DFT results

PBEsol on HSE06 geometries predicts that a W atom occupying a Hf lattice site next to a N atom occupying an O lattice site (WHf–NO) in ordered Hf0.5Zr0.5O2 in Pc, monoclinic (polar orthorhombic phase, Hf and Zr in alternate (001) planes, charge -1, spin 1, on the O site with 2 Hf and 2 Zr at a mean 2.19 Å, about C1 symmetry, nucleus: O with 1 W at 2.06 Å, 1 Hf at 2.13 Å and 1 Zr at 2.14 Å, 2.06 Å from the atom with the most spin) has an isotropic ¹⁷O hyperfine coupling a of 3.04 MHz, an axial ¹⁷O hyperfine coupling b (A∥ = a + 2b) of 1.76 MHz, a quadrupole coupling eQVzz/h of ¹⁷O of 2.47 MHz and a net spin on the atom (in its Voronoi cell) of 0.071 electrons. r2SCAN+rVV10 gives the reaction N-H* + N-Zr(NMe2)3* → (N)2Zr(NMe2)2* + HNMe2 (later ligand exchange; following N-H* + Zr(NMe2)4 → N-Zr(NMe2)3* + HNMe2; the grafted Zr is bonded to one NH and one NH2 of the surface) on β-Si3N4(0001) with 6.0 NH2 and 6.0 NH per nm² (1.50 nm² cell) a highest occupied level of the slab (before the step, relative to vacuum) of -4.29 eV, a lowest unoccupied level of the slab (before the step, relative to vacuum) of -1.00 eV and a change in the cell's outward dipole (at the transition state, from the surface before the step) of 0.18 e Å. LAK on r2SCAN geometries predicts that an O atom (bonded to 4 Zn; 3.10 Å from the defect) at two interstitial H from a split H2 (charge 0; as one H on metal and a hydroxyl; the metals nearest to either H are Zn at 1.6 Å, Zn at 1.7 Å, Zn at 2.5 Å, Zn at 2.5 Å and In at 2.7 Å) in amorphous indium zinc oxide with an atomic In:Zn ratio of 1:3 (remark: such values missed their lab check; a learned potential made the glass; includes a lasting rearrangement of the glass) has a quadrupole coupling C_Q of ¹⁷O of 1.76 MHz. r2SCAN+rVV10 gives polar orthorhombic (Pca21) HfO2 with Lu on 6.25% of the cation sites and compensating vacancies on 1.56% of the O sites (polar-phase (001) in-plane lattice, ε∥ = -2%, this phase in its lowest-energy epitaxial orientation, single quasirandom Hf30Lu2O63 supercell) a volume per cation site of 33.27 Å³ and a mean in-plane stress (positive if tensile) of -1.2 GPa. ωB97M-V//ωB97X-D3(BJ) predicts that the gas-phase ligand exchange MoCp2Cl2 + BH3 → MoHCp2Cl + BH2Cl (remark: not checked against measurements) has a reaction enthalpy at 298 K of -51.6 kJ/mol, a Gibbs energy of reaction at 100 °C and 1 bar of -53.5 kJ/mol, a Gibbs energy of reaction at 200 °C and 1 bar of -53.8 kJ/mol, a Gibbs energy of reaction at 300 °C and 1 bar of -54.1 kJ/mol and a Gibbs energy of reaction at 400 °C and 1 bar of -54.3 kJ/mol. ωB97M-V/SMD//B3LYP-D4 gives Sc–N bond cleavage in ScF2(H2O)-NHSc(OH)2(H2O) (a cluster model of ScN) by H3PO4 in aqueous solution (3 additional explicit waters, etchant concentration 1 mol L⁻¹, via initial coordination of the entering ligand to the metal, not the lowest route located) (remark: this method missed its lab check; the metal has fewer neighbors than in many solids, so may react far more easily than its film; the metal may hold too few waters; ωB97M-V's barriers on metals are below measured ones; forms with a further bridge, which can be much lower, were left out) a Gibbs energy barrier at 25 °C (largest rise from the reactants or any minimum reached first) of 64.2 kJ/mol. DD-RSH-CAM gives Pt at an interstitial site (Pt(i)) in wurtzite beryllia (remark: a lower state may be missing; spin-orbit coupling matters here, and is left out; less sure for a partly filled d or f shell; the host's gap may be too wide; this method missed its lab check) a transition level above valence band (+1/0) of 4.98 eV, a transition level below conduction band (+1/0) of 6.68 eV, a transition level above valence band (0/-2) of 8.27 eV, a transition level below conduction band (0/-2) of 3.40 eV, a transition level above valence band (-2/-4) of 10.07 eV and a transition level below conduction band (-2/-4) of 1.59 eV. r2SCAN+rVV10 gives the reaction Ti(NMe2)3* → Ti(NMe2)2* + NMe2* (further dissociation; following Ti(NMe2)4 → Ti(NMe2)3* + NMe2*; the grafted Ti is bonded to three Co of the surface) on pristine Co(0001) surface (0.84 nm² supercell) a zero-point correction to the activation barrier of -0.03 eV and a zero-point correction to the reaction energy of -0.01 eV.